When an ordered monolayer of the thiol C4H10S (R-SH → RS* + H*, R = butyl, H* on a surface anion) on clean Cu2O(111) (1-molecule cell, 3.23 molecules/nm²) is calculated with BEEF-vdW on rev-vdW-DF2 geometries (remark: this kind of calculation missed its lab check; such changes were mostly too negative; a non-stoichiometric surface may be more stable; includes a rearrangement of the surface), the change in work function on coating (the step in the vacuum level, with no band bending) is -1.24 eV.

When Zr3NiO (Cmcm) (r²SCAN meta-GGA geometry, axes labelled b, c, a from longest to shortest) is calculated with HSE06 + Boltzmann transport with a constant mean free path (remark: the same calculation in r2SCAN missed its lab check), the apparent carrier density from the size of the mean Hall coefficient at 295 K is 6.41 ×10²² cm⁻³ and the Hall mobility at 295 K per nm of mean free path is 0.534 cm²/(V s).

When the model's 26 W atoms bonded to 13 W in the electrode in a stack of orthorhombic Hf0.5Zr0.5O2 between W(001) electrodes with 6.0 more O per nm² is calculated with PBEsol on r2SCAN geometries (remark: atoms' shifts narrowly missed their lab check; one small model of the interface; the stack has a lower, rebuilt form), the mean initial-state W 4f binding-energy shift (relative to the mean line inside the electrode) is -0.15 eV, the lowest initial-state W 4f binding-energy shift (relative to the mean line inside the electrode) is -0.23 eV and the highest initial-state W 4f binding-energy shift (relative to the mean line inside the electrode) is -0.06 eV.

We ran transition-state theory on r2SCAN+rVV10 on the reaction Hf(NEtMe)4 → C12H31HfN4* + H* (by C-H scission; Hf(NEtMe)4 = tetrakis(ethylmethylamido)hafnium) on bare ruthenium(0001) (cell footprint 1.01 nm², gas pressure set to 10 Pa) (remark: this method missed its lab check on sticking probabilities; crowded by its periodic images) and found that its log10 of the net rate per site in s⁻¹, ignoring competing reactions (150 °C) is 4.1, its log10 of the net rate per site in s⁻¹, ignoring competing reactions (250 °C) is 4.1, its log10 of the net rate per site in s⁻¹, ignoring competing reactions (350 °C) is 4.0 and its log10 of the net rate per site in s⁻¹, ignoring competing reactions (450 °C) is 4.0.

We ran ωB97M-V//PBE0-D3(BJ) on the gas-phase reaction As(OEt)3 → As(OH)(OEt)2 + C2H4 (remark: not checked against measurements) and found that its reaction enthalpy at 298 K is 52.9 kJ/mol, its Gibbs energy of reaction at 298 K and 1 bar is 4 kJ/mol, its Gibbs energy of reaction at 500 K and 1 bar is -32 kJ/mol and its Gibbs energy of reaction at 700 K and 1 bar is -68 kJ/mol.

We ran r2SCAN with semicore states on a low-density a-InGaZnO4 model with ρ = 5.53 g·cm⁻³ (in the absence of defects) (remark: such values missed their lab check; a learned potential made the glass) and found that its mean size of the quadrupole coupling C_Q of ⁶⁷Zn (highest of 8 quenched samples) is 27.6 MHz, its scatter (1σ) of the mean size of the quadrupole coupling C_Q of ⁶⁷Zn (over 8 quenched samples) is 1.8 MHz, its mean size of the quadrupole coupling C_Q of ⁷¹Ga (mean over 8 quenched samples) is 17.7 MHz, its mean size of the quadrupole coupling C_Q of ⁷¹Ga (lowest of 8 quenched samples) is 15.8 MHz, its mean size of the quadrupole coupling C_Q of ⁷¹Ga (highest of 8 quenched samples) is 19.1 MHz and its scatter (1σ) of the mean size of the quadrupole coupling C_Q of ⁷¹Ga (over 8 quenched samples) is 1.1 MHz.

We ran r2SCAN+rVV10 on wurtzite GaN with Y on 16.7% of the cation sites ((0001) film at +1% biaxial strain, one quasi-random Ga40Y8N48 cell, lowest unconstrained path found for polarization reversal in 48 formula units) and found that its volume per cation site (at the transition state) is 25.07 Å³, its c/a ratio (at the transition state) is 1.586 and its calculated band gap (at the transition state) is 1.99 eV.

When the reaction MoO2Cl2* + Si* → MoO2Cl* + SiCl* on Si-terminated hexagonal MoSi2(10-11) is calculated with harmonic transition-state theory on optB88-vdW//rev-vdW-DF2 (remark: the same calculation in rev-vdW-DF2 missed its lab check on barriers), the log10 of the forward rate constant in s⁻¹ (200 °C, per site at unit coverages) is 3.0, the log10 of the forward rate constant in s⁻¹ (300 °C, per site at unit coverages) is 4.7, the log10 of the forward rate constant in s⁻¹ (400 °C, per site at unit coverages) is 5.9 and the log10 of the backward rate constant in s⁻¹ (300 °C, per site at unit coverages) is 1.5.

We ran r2SCAN+rVV10//rev-vdW-DF2 on TiF4* + H* → TiF3* + HF* over the Al-terminated γ-TiAl (110) surface (remark: the same calculation in rev-vdW-DF2 missed its lab check; the slab's lower magnetic state isn't used; the top lies below the separated reactants or products) and found that its activation barrier from the separately adsorbed reactants is 2.86 eV.

When the second intermediate in the aqueous cleavage of the Si-O bond of SiF3-OSiH3 (a cluster model of SiO2) by HF with HCl (3 further explicit waters, etchant at 1 mol/L, its parts already together, associative path; at this point: adduct) is calculated with ωB97M-V/SMD//B3LYP-D4, the Si-O Wiberg bond order (bond to the leaving group) is 0.45, the intrinsic atomic orbital charge on the central Si is 2.09 e and the intrinsic atomic orbital charge on the leaving O is -0.85 e.

When the reaction HMe-amd* → Me-amd* + H* on Ir(111) (HMe-amd: N,N'-dimethylacetamidine, Me-amd: N,N'-dimethylacetamidinate) is calculated with optB88-vdW//rev-vdW-DF2 (remark: the same calculation in rev-vdW-DF2 missed its lab check), the activation barrier from the adsorbed reactant is 0.62 eV and the energy of the transition state relative to the gas-phase reactant is -1.56 eV.

When adsorbed SiH3 on the (110) surface of tungsten (in-plane cell area 1.14 nm²) is calculated with rev-vdW-DF2 (remark: lies above a mixture of thinner and denser layers in rev-vdW-DF2), the work function (1.8 per nm²) is 4.72 eV, the mean Bader charge per adsorbate (1.8 per nm²) is -0.46 e, the work function (2.6 per nm²) is 4.66 eV and the mean Bader charge per adsorbate (2.6 per nm²) is -0.47 e.

We ran PBE0-D3(BJ) on gaseous [Al(vinyl)3]2 and found that its dipole moment is 0.09 D, its HOMO energy is -7.45 eV, its calculated HOMO-LUMO gap is 5.88 eV, its zero-point energy is 666.2 kJ/mol, its standard entropy at 298 K is 623 J/(mol K) and its harmonic wavenumber of the strongest infrared band is 536 cm-1.

We ran r2SCAN+rVV10//rev-vdW-DF2 on Ti(CH3CH(CH3)O)2 adsorbed on Si-terminated C54-TiSi2(111) (remark: the same calculation in rev-vdW-DF2 missed its lab check) and found that its formation energy (against Ti(s), CH4(g), H2O(g) and H2(g)) is 1.08 eV.

When dissociative attachment (e + MoH → Mo + H⁻, gas phase) is calculated with CCSD(T)//ωB97X-D3(BJ) (remark: not checked against measurements), the thermochemical threshold energy at 0 K is 1.60 eV.

When an Os_Si center in OsSi (Pm-3m) is calculated with r2SCAN + dilute-defect thermodynamics (remark: not checked against measurements), the effective formation energy at low temperature (stoichiometric crystal) is 4.53 eV.